r²SCAN+rVV10 run on Nb2ZnC in P63/mmc, +2% biaxial strain in the (10-10) plane, other dimensions held finished: average DOS within approximately ±0.2 eV of the Fermi level = 0.345 states/eV per atom, energy relative to the unstrained structure = 13.44 meV per atom, average in-plane stress (tensile positive) = 7.214 GPa
TASK run on TiAuGa in F-43m, -3.6% biaxial strain in the (001) plane finished: theoretical band gap E_g = 0.80 eV
HSE06 run on MnCd2I6 in P-31m, No. 162, in the unit cell of Ca2MnI6 finished: net spin moment = 0.56 μB/atom
r²SCAN+D3(BJ)-ATM run on CsRb4Cl5 in Immm finished: cell volume per atom = 36.8 A^3/atom